Simulation summary

Calculations on the reaction Si-O + NH3 → Si-NH2 + H-O of one molecule with one Si-O bond in amorphous Y2Si2O7 (at one 1.61 Å bond picked for a low transition state, with the attacked Si bonded to 4 O, and the leaving O to 1 Si and 2 Y at angles of 88° and 141° to the bond) with r²SCAN+rVV10 (remark: a learned potential made the glass; other bonds change too; the highest of 2 saddles; the attacked bond doesn't fully break) yield a ZPE correction to the TS energy (relative to the gas-phase molecule and the empty glass) of 0.05 eV.
With HSE06 hybrid DFT, we obtain for a fluorine–fluorine defect pair (F_O–F_O) in sinoite (Si₂N₂O) (charge -1, spin 1/2, about Cs symmetry, nucleus: F with 2 Si at 1.89 to 1.92 Å, part of the defect, 1.89 Å from the atom with the most spin) (remark: this charge is never the stable one; in a test radical the isotropic part was over 25% off the all-electron value) a smallest-magnitude principal value of the ¹⁹F hyperfine tensor of 291 MHz, a ¹⁹F principal hyperfine coupling constant (intermediate in magnitude) of 294 MHz, a principal fluorine-19 hyperfine coupling of greatest magnitude of 756 MHz and a core spin-polarization component of the ¹⁹F isotropic HFCC of -101 MHz.
With r2SCAN meta-GGA, we obtain for an O atom (bonded to 1 In and 3 Zn; 3.07 Å from the defect) at interstitial H (charge -1; as a hydroxyl; nearest metals Zn at 2.6 Å, In at 2.6 Å, In at 2.9 Å, In at 2.9 Å and In at 3.0 Å) in amorphous 2:1:2 indium-gallium-zinc oxide (remark: such values missed their lab check; a learned potential made the glass; it may ionize in a larger cell; metals trap two of the electrons, and in HSE06 such forms are almost never as stable as charge +1) an electric quadrupole coupling constant C_Q of the O-17 nucleus of -2.92 MHz and an EFG tensor asymmetry of 0.66.
Calculations on the gas-phase dissociative electron attachment e⁻ + SbH2(NiPr2) → SbH2⁻ + NiPr2 with r²SCAN-D4//ωB97X-D3(BJ) (remark: not checked against measurements) yield a reaction threshold energy from thermochemistry at 0 K of 0.43 eV.
Calculations on Al on Ga's site next to Ca on Ga's site in beta-Ga2O3 in C2/m (charge 0, spin 1/2, on the Ga site with 6 O at a mean 2.00 Å and the Ga site with 6 O at a mean 2.00 Å, about C1 symmetry, nucleus: Ga with 4 O at 1.79 to 1.88 Å, 3.37 Å from the atom with the most spin) with DD-PBE0 on HSE06 geometries yield a ⁶⁹Ga quadrupole coupling constant of 23.4 MHz and a local spin population from Voronoi analysis of -0.002 electrons.
With r2SCAN meta-GGA, we obtain for diffusion of Sc along the (101̄2)[12̄10] symmetric tilt GB in hcp Ru (remark: this method missed its lab check) an E_segr vs the solute in its ground-state site in bulk Ru (<0 = bound) of -0.85 eV.
With PBEsol on HSE06 geometries, we obtain for a platinum-for-aluminum substitution (Pt_Al) in AlN (charge -2, spin 1/2, about C1 symmetry, nucleus: N with 4 Al at 1.88 to 1.91 Å, 3.21 Å from the atom with the most spin) an isotropic hyperfine parameter A_iso of ¹⁴N of 6.86 MHz, a dipolar hyperfine coupling T of ¹⁴N (A∥ = A_iso + 2T) of 1.08 MHz and a local spin population from Voronoi analysis of 0.024 electrons.
Calculations on gaseous TaF4Cl (name: chlorotetrafluorotantalum) with G0W0@ωB97X-D3(BJ)//ωB97X-D3(BJ) (remark: not checked against measurements) yield an EB of occupied level 7 (numbered from the HOMO, degenerate levels grouped) of 15.8 eV, an EB of occupied level 8 (numbered from the HOMO, degenerate levels grouped) of 16.2 eV, an EB of occupied level 9 (numbered from the HOMO, degenerate levels grouped) of 16.9 eV, an EB of occupied level 10 (numbered from the HOMO, degenerate levels grouped) of 17.5 eV, an EB of occupied level 11 (numbered from the HOMO, degenerate levels grouped) of 17.6 eV and an EB of occupied level 12 (numbered from the HOMO, degenerate levels grouped) of 18.1 eV.
Calculations on a fluorine–cadmium defect pair (Fᵢ–Cd_Ga) in GaN (charge -1, C1 but nearly Cs symmetry, local vibrational mode: the 4th highest of 8, mostly of atoms other than the defect's F, in a phonon gap) with r2SCAN meta-GGA yield a normalized kinetic energy distribution (KED) weight in the mode for a neighboring N atom 2.42 Å away from the defect's F of 0.71, a kinetic energy fraction of the mode localized on a Ga neighbor at 1.99 Å from the defect F of 0.04 and a kinetic energy fraction of the mode localized on a Ga neighbor at 2.05 Å from the defect F of 0.03.
With r²SCAN+rVV10, we obtain for an orthorhombic (Pca2_1) Hf₀.₅Zr₀.₅O₂(001) ferroelectric capacitor with N-terminated TiN(111) electrodes at zero bias (10 cation planes thick, ordered alloy, rock-salt TiN strained to fit the film, abrupt single-domain model, polarization counted from cubic fluorite) (remark: not checked against measurements; an electrode reconstructed) a fraction of the bulk out-of-plane polarization retained at the center of the film of 122 %.
With DD-PBE0 on HSE06 geometries, we obtain for a sulfur–sulfur defect pair (S_O–S_O) in m-HfO₂ (charge -1, spin 1/2, on the O site with 3 Hf at a mean 2.08 Å and the O site with 3 Hf at a mean 2.08 Å, about C1 symmetry, nucleus: S with 4 Hf at 2.43 to 2.89 Å and 4 O at 2.65 to 2.74 Å, part of the defect, 2.45 Å from the atom with the most spin) a local spin population from Voronoi analysis of 0.007 electrons.
With transition-state theory on r²SCAN+rVV10, we obtain for a single tin adatom on a bare TiC(100) surface (remark: this method missed its lab check on barriers; only a scale, as the barrier is under 3 kT) a surface-diffusion hop rate per path, lowest-barrier direction, 25 °C of 1.1e+11 s⁻¹, a surface-diffusion hop rate per path, lowest-barrier direction, 100 °C of 1.8e+11 s⁻¹, a surface-diffusion hop rate per path, lowest-barrier direction, 250 °C of 3.5e+11 s⁻¹ and a surface-diffusion hop rate per path, lowest-barrier direction, 400 °C of 5e+11 s⁻¹.
With harmonic transition-state theory on rev-vdW-DF2, we obtain for Mo–Cl bond scission in surface-bound Mo((CH₃)₃CN)2Cl₂, yielding Mo((CH₃)₃CN)2Cl* and Cl*, on a (110) molybdenum surface with 11.4 coadsorbed O atoms per nm² (1.75 nm² cell) (remark: this method missed its lab check on clean surfaces' barriers; the layer rearranges into a higher form than its reference, and a lower one may exist; it may split as it lands; the layer has a lower arrangement that the search missed; the barrier may be too high, as the path starts above the reactants' lowest state; may be too fast, as any rise to the separated fragments isn't counted) a 200 °C forward rate constant, log10(k/s⁻¹) of 5.2, a 300 °C forward rate constant, log10(k/s⁻¹) of 6.8 and a 400 °C forward rate constant, log10(k/s⁻¹) of 7.9.
With HISS, we obtain for Zn on Y's site in cubic Y2O3 in Ia-3 (on the Y site with 6 O neighbours at a mean 2.28 Å, net spin 1 μB at charge 0 and 0 μB at charge -1) (remark: the same atoms are lower as another defect; the host also self-traps holes; such values missed their lab check) a vertical transition energy for radiative hole capture, initial charge state -1 of 0.37 eV and a vertical optical transition energy for hole ionization at q = 0 of 3.03 eV.
Calculations on an O atom (bonded to 2 Ga and 1 Zn; to 3 Ga without the defect; 2.73 Å from the defect) at an O vacancy (charge +2; the missing O was bonded to 3 Ga; nearest metals Ga at 2.1 Å, Ga at 2.6 Å, Ga at 2.7 Å, Ga at 2.9 Å and Ga at 3.8 Å) in amorphous gallium zinc oxide with an atomic Ga:Zn ratio of 5:1 with LAK on r²SCAN geometries (remark: such values missed their lab check; a learned potential made the glass; includes a lasting rearrangement of the glass) yield an electric quadrupole coupling constant C_Q of the O-17 nucleus of -5.44 MHz.
Calculations on Cl on O's site in amorphous In-Ga oxide (In:Ga = 1:1) with r2SCAN meta-GGA (remark: a learned potential made the glass; not checked against measurements; the sites that gave a value needn't be typical) yield a standard deviation over sites of the Fermi level, counted upwards from the conduction band minimum, at which the ion takes two electrons and parts into a neutral O vacancy and a distant ion (charge +1) of 0.34 eV.
With r²SCAN+rVV10, we obtain for the ligand transfer F* + Hacac → acac* + HF, which hands acac to a top Al atom (originally bonded to 5 F) on α-phase AlF₃(112̄0) (1.39 nm² cell) (remark: the product has a lower form) a r(O–Al) for the newly formed bond, product of 1.71 Å.
With r2SCAN meta-GGA, we obtain for Ge-doped wurtzite ZnO with Ge on 2.08% of cation sites and charge-compensating vacancies on 2.08% of cation sites (stress-free, one quasi-random Zn46GeO48 cell) (remark: the same calculation in HSE06 missed its lab check) a computed VBM–CBM gap (counting any defect levels) of 1.14 eV.
With HSE06 hybrid DFT, we obtain for a vacancy on an O site with F incorporated, near the interface of SiO₂ on Si(001) (structure model 3) (0.3 Å into the Si from interface 1) (remark: one site in one model; not checked against measurements) an energy released on binding a free F atom, with the defect in charge state 0 both before and after of 4.16 eV, an energy gained on binding a free fluorine atom when the Fermi level lies at the valence band maximum of silicon of 5.17 eV, an energy required to remove F as a free atom with EF at the center of the Si bandgap of 4.61 eV and an Eb vs. free F atom (EF = EC of Si, positive if bound) of 4.37 eV.
With HSE06 hybrid DFT, we obtain for interstitial Ag in rhombohedral LaAlO3 in R-3c (remark: a lower state may be missing; the guest may have taken a host atom's site; not converged with the cell's size; less sure for a partly filled d or f shell; r2SCAN misplaces the host's 4f levels; the host's gap may be too narrow; this method missed its lab check) a transition level ε(+/-) measured from the VBM of 4.96 eV and a transition level ε(+/-) measured down from the CBM of 0.52 eV.
Calculations on an O atom (neighbours Ga at 1.92 Å (which has 4 O), Ga at 1.94 Å (4 O), In at 2.34 Å (5 O), In at 2.38 Å (6 O); 3.14 Å from the defect) at an O vacancy with two H 2.4 and 2.7 Å away (charge +1; as H2; the missing O was bonded to 1 In, 1 Ga and 1 Zn; the metals nearest to the vacant site are Ga at 2.0 Å, Zn at 2.0 Å, In at 2.9 Å, Ga at 3.1 Å and Ga at 3.2 Å) in amorphous In-Ga-Zn oxide (In:Ga:Zn = 1:2:1) with LAK on r²SCAN geometries (remark: not checked against measurements; a learned potential made the glass; this form is never the stable one in HSE06) yield an isotropic component of the ¹⁷O hyperfine tensor of -31.6 MHz, a smallest-magnitude ¹⁷O A-tensor principal component of -22.4 MHz, a principal ¹⁷O hyperfine coupling constant of intermediate magnitude of -22.6 MHz and a largest-magnitude principal component of the oxygen-17 hyperfine interaction of -49.7 MHz.
Calculations on Ge on N's site in HfN in Fm-3m with r2SCAN meta-GGA (remark: not checked against measurements) yield a defect formation energy of dissolved Ge, chemical potentials set by bulk Ge and N₂ of 6.34 eV.
With r²SCAN on HSE06 geometries, we obtain for B on C's site next to Mg on Si's site in 4H-SiC in P63mc (4H polytype, charge -2, spin 1/2, on the quasi-cubic site of C and the quasi-cubic site of Si, about C3v symmetry, nucleus: C with 3 Si at 1.81 to 1.82 Å and 1 Mg at 2.07 Å, 3.43 Å from the atom with the most spin, mean of 3 alike) a local spin population from Voronoi analysis of 0.025 electrons.
Calculations on an O atom (bonded to 4 Zn at 1.98 to 2.10 Å) in amorphous 2:1:3 indium-gallium-zinc oxide (defect-free, quenched sample 4) with r2SCAN meta-GGA (remark: such values missed their lab check; a learned potential made the glass) yield an electric quadrupole coupling constant C_Q of the O-17 nucleus of -3.29 MHz and an EFG tensor asymmetry of 0.49.
With HISS, we obtain for near-interfacial nitrogen vacancy in the Al₂SiO₅/GaN(0001) system (1.5 Å into the GaN from interface 1, the Ga face, (0001), of GaN against Al2SiO5, at a site bonded to 4 Ga) (remark: one site in one model; the defect moves or rebonds away from this site; includes a wider rearrangement of the stack; not converged with the cell's size; the same calculation in HSE06 missed its lab check) a Hubbard U of the defect level, U_eff, with q = +2 as the middle charge state of -0.54 eV and a Hubbard U of the defect level, U_eff, with q = +1 as the middle charge state of 1.38 eV.
Calculations on a V_O–Al complex (2 Al in place of 2 Hf adjacent to the vacancy) near the HfO₂/InGaZnO₄ interface (both amorphous) (5.7 Å into the amorphous HfO2 from interface 1) with TASK (remark: one site in one model; a metastable level in HSE06; the defect moves or rebonds away from this site; includes a wider rearrangement of the stack; involves a charge at which the stack's own anions bond to each other; the same calculation in HSE06 missed its lab check) yield a thermodynamic transition level ε(+3/+2) relative to the valence band maximum of amorphous InGaZnO₄ of 1.01 eV.
Calculations on the gas-phase reaction Mn(Me-amd)2 → Mn(Me-amd) + Me-amd (Me-amd: N,N'-dimethylacetamidinato) with a collision-limit estimate on CCSD(T)//PBE0-D3(BJ) (remark: not checked against measurements; the program warned about an electronic state) yield a log10 of the upper limit to the high-pressure-limit rate constant (s⁻¹) at 200 °C of -22.4, a log10 of the upper limit to the high-pressure-limit rate constant (s⁻¹) at 300 °C of -14.9 and a log10 of the upper limit to the high-pressure-limit rate constant (s⁻¹) at 400 °C of -9.7.
Calculations on Sn-substituted Pca2₁ HfO₂, 6.25% of cation sites (clamped to the polar phase's (001) plane at 0% biaxial strain, in its own lowest orientation, one quasi-random Hf30Sn2O64 cell) with r2SCAN meta-GGA (remark: not checked against measurements) yield a shortest pseudocubic lattice parameter of 5.027 Å, an intermediate edge length of the pseudocubic cell of 5.062 Å and a maximum pseudocubic lattice parameter of 5.255 Å.
Calculations on Mn on W's site beside O on Se's site in free-standing monolayer 2H-WSe2 with r²SCAN+rVV10 (remark: not checked against measurements) yield a formation energy when neutral (from α-Mn, O2 gas, bcc W and solid Se) of -0.43 eV.
Calculations on a free-standing 3.11 nm thick (110) film of CuAl2 in I4/mcm (29 atomic layers, both faces Al-terminated and cut 1.35 Å above the next Al layer, with 4.9 N atoms/nm² adsorbed in an ordered layer on the top face, 300 K, current along [001]) with RPBE on rescaled r²SCAN geometries (remark: not checked against measurements) yield a ballistic-limit G/W of 25.4 G₀/nm, a ballistic conductance per unit area of 0.619 ×10¹⁵ S/m², a ballistic conductance per unit area relative to bulk of 0.549, a σ/σ_bulk (same constant τ) of 0.381 and a ballistic conductance normalized to the clean-film value in the same crystallographic direction of 0.700.
With r²SCAN ΔSCF on r²SCAN+rVV10 geometries, we obtain for a surface Ti atom (bonded to 5 O, and to N of the adsorbate; 0.3 Å below the adsorbate-free surface's top heavy atom) beside the adsorbed product of the step Ta(NMe2)5 → Ta(NMe2)4* + NMe2* on clean anatase TiO₂(101) (coverage 0.86 per nm²) (remark: its lab check passed, but had no case like this; the product may have lower forms; less sure for a transition metal in a compound) a Ti 2p3/2 initial-state shift vs. the substrate line of -0.58 eV.
With rev-vdW-DF2//r²SCAN+rVV10, we obtain for the reaction Ga(acac)* + F* + Hacac(g) → Ga(acac)2* + HF(g) at a top Ga atom (originally bonded to 6 F) on GaF3(01-12) at its sixfold site (2.01 nm² cell) (remark: not checked against measurements; a state may be metastable) a reaction energy of the ligand's uptake of -0.18 eV.